According to HSE06 ΔSCF on r2SCAN geometries, Sn$_\text{Ga}$-H$_\text{i}$ in GaAs (charge 0, atom: Sn with 1 H at 1.83 Å and 4 As at 2.59 to 2.83 Å, part of the defect) (remark: such values missed their lab check, which had only other elements; one k-point can split like atoms by about 0.3 eV) has a core-level Sn 3d binding-energy shift (relative to Sn on Ga's site at charge +1) of -0.73 eV.
According to PBEsol ΔSCF on r2SCAN geometries, Sn$_\text{Hf}$-Y$_\text{Hf}$ in monoclinic HfO$_2$ (charge -1, atom: Sn with 7 O at 1.99 to 2.56 Å, part of the defect) (remark: such values missed their lab check, which had only other elements) has a core-level Sn 3d binding-energy shift (relative to Sn on Hf's site at charge 0) of -0.25 eV.
At the r2SCAN ΔSCF level, In on Ga's site next to Sn on Ga's site in wurtzite GaN in P63mc (charge +1, atom: Sn with 4 N at 2.04 to 2.05 Å, part of the defect) (remark: such values missed their lab check, which had only other elements) shows a core-level Sn 3d binding-energy shift (relative to Sn on Ga's site at charge +1) of -0.04 eV, an initial-state part of the Sn 3d shift (relative to Sn on Ga's site at charge +1) of -0.05 eV and a final-state (screening) part of the Sn 3d shift (relative to Sn on Ga's site at charge +1) of 0.01 eV.
At the PBEsol ΔSCF on r2SCAN geometries level, P on Ge's site next to Sn on Ge's site in diamond-cubic Ge in Fd-3m (at the measured lattice, charge +1, atom: Sn with 1 P at 2.56 Å and 3 Ge at 2.59 to 2.60 Å, part of the defect) (remark: such values missed their lab check, which had only other elements; one k-point can split like atoms by about 0.3 eV) shows a core-level Sn 3d binding-energy shift (relative to Sn on Ge's site at charge 0) of 0.53 eV.